{"formula": "tetragonal AgMg4Sc3", "sg": "No. 123", "xc": "DFT (LDA)", "N(E) within ~0.2 eV of E_F [states/eV per atom]": 0.964}
{"formula": "tetragonal As4CaCu8", "sg": "No. 87", "case": "(101) surface, film thickness 10.7 Å", "xc": "DFT-r2SCAN", "work function [eV]": 4.9}
{"formula": "orthorhombic PtRu2W", "sg": "No. 63", "xc": "DFT-r2SCAN", "Debye temperature from elastic constants [K]": 454.9}
{"formula": "tetragonal F13KSb4", "sg": "No. 82", "case": "neutral F vacancy (site 4 of 4), cell size N_atoms = 36", "xc": "DFT-r2SCAN", "net magnetic moment of the simulation cell (spin only) [μ_B]": 1, "maximum local spin moment [μ_B]": 0.160}
{"formula": "orthorhombic PtSi", "case": "(110) surface, film thickness 7.6 Å", "xc": "DFT-PBEsol", "N(E) within ~0.2 eV of E_F [states/eV per atom]": 0.368}
{"formula": "α′-Ag3In", "sg": "Pm-3m", "case": "Lu substituting for Ag, 1 in 24", "xc": "DFT-r2SCAN", "remark": "doubtful", "N(E) within ~0.4 eV of E_F [states/eV per atom]": 0.319}
{"formula": "rhombohedral C4Cu4N4SSe3", "sg": "No. 160", "xc": "PET-OMat-S (machine-learned potential)", "isotropic shear modulus μ (Hill approximation) [GPa]": 16.63, "Young's modulus E in the Hill approximation [GPa]": 44.19, "stiffness matrix element C11 [GPa]": 51.05, "stiffness matrix element C12 [GPa]": 25.20, "stiffness matrix element C13 [GPa]": 25.76, "stiffness matrix element C33 [GPa]": 184.6}
{"formula": "orthorhombic Mo2Ta2W", "sg": "No. 42", "case": "(010) surface, film thickness 9.1 Å", "xc": "DFT-HSE06", "N(E) within ~0.2 eV of E_F [states/eV per atom]": 0.544}
{"formula": "hexagonal AsHf6Sb2", "sg": "No. 189", "case": "(10-10) surface, film thickness 6.5 Å", "xc": "DFT-r2SCAN", "surface formation energy [J/m2]": 1.4}
{"formula": "Pd3Te2", "case": "slab cut parallel to the (010) plane, ca. 11 Å thick", "xc": "DFT-r2SCAN", "work function [eV]": 4.6}
{"formula": "TlCr5S8", "sg": "C2/m", "case": "neutral Cr vacancy (site 1 of 3), 28-atom cell, from the pure elements", "xc": "OFR2", "remark": "not the ground state; doubtful: it includes the strain energy of another functional's geometry", "defect formation enthalpy ΔH_f [eV]": 3.6}
{"formula": "tetragonal Cs3O4Tc", "sg": "No. 121", "xc": "DFT-HSE06", "length of lattice vector a [angstrom]": 6.680, "cell length c [angstrom]": 8.887, "density [g/cm3]": 4.695, "mean nearest-neighbour (NN) spacing [angstrom]": 2.244, "average bond length from Cs to its 4 closest atoms [angstrom]": 2.990}
{"formula": "monoclinic Al2GaIn3Sb6", "sg": "No. 3", "case": "Tl dopant on an In site (site 1 of 2), 1 out of 6", "xc": "DFT (LDA)", "remark": "doubtful: it includes the strain energy of another functional's geometry", "energy of substitution [eV]": 0.6}
{"formula": "cubic AlNiRh2", "sg": "No. 225", "case": "Pt dopant on a Ni site, 1 out of 8", "xc": "DFT-PBEsol", "length of lattice vector a [angstrom]": 5.910, "average distance from the dopant site to its 8 nearest neighbors [angstrom]": 2.633, "lattice volume change on a per-atom basis [%]": 1.480}
{"formula": "monoclinic Cu2Se3Si", "sg": "No. 9", "xc": "DFT-HSE06", "average bond length from Se to its 4 closest atoms [angstrom]": 2.394}
{"formula": "monoclinic CGe8Sn", "sg": "No. 8", "case": "In dopant on a Ge site (site 4 of 8), 1 out of 24", "xc": "DFT-PBEsol", "energy of substitution [eV]": 0.7}